DFT results

crystal & case & functional & remark & quadrupole coupling C_Q of ¹¹⁵In [MHz] \\
\hline
underdense amorphous InGaZnO4 of density 5.24 g/cm³ & In atom (bonded to 5 O and 1 H; to 6 O without the defect; 1.99 Å from the defect) at an O vacancy holding one H (charge -1; as H on metal; the missing O was bonded to 2 In and 2 Zn; nearest metals Zn at 2.1 Å, In at 2.2 Å, In at 2.3 Å, Zn at 2.3 Å and Ga at 3.4 Å) & HSE06 on r2SCAN geometries & such values missed their lab check, which had only other elements; a learned potential made the glass; it may ionize in a larger cell; metals trap two of the electrons, and in HSE06 such forms are almost never as stable as charge +1 & -178 \\